Simulation summary

The (001) facet of SrB₄N₄Te [P2₁/m] was studied in r2SCAN+rVV10, where its specific surface energy equals 0.15 J/m2.
Within a learned potential, on a structure that the potential relaxed and DFT didn't, FeTi₆S₈ [Pmma] is found to have a mean atomic volume of the structure optimised with a machine-learned potential and not with DFT of 15.49 Å³ per atom, a ΔE_f with both energy and relaxation from an ML potential instead of DFT of -1.427 eV atom⁻¹ and a MLIP energy above competing phases (MLIP-relaxed structure, no DFT relaxation) of 50 meV/atom.
cubic-phase GaN containing 10^18 Mg atoms/cm³ after growth at 1050 °C with anion share 0 was studied in r2SCAN, where its E_F at 300 K equals 0.140 eV and its thermal ionisation energy of the acceptor equals 0.127 eV.
Within RPBE, the (10-11) surface of Cu3CdZnIn [R3m] is found to have a RPBE energy barrier for dissociative chemisorption of H₂(g) of 0.68 eV, a RPBE transition-state energy for H₂ dissociation of 0.68 eV and a dissociative chemisorption energy of H₂ with fragments on neighbouring sites at the RPBE level of -0.08 eV.